Computed values

Compound & Symmetry & System & Theory & Remark & Result \\
\hline
BaAg₂IrF₈ & #10 & (100) biaxial strain, ε = +3% & PBEsol & - & total magnetic moment per atom 0.1 μ_B/atom \\
HfV2TiN2 & Pm & - & SevenNet-l3i5 (machine-learned potential) & doubtful: it relaxed to a cell whose proportions differ from the given one's by over 8% & softest optical mode frequency at q = 0 (negative if unstable) 82.33 1/cm \\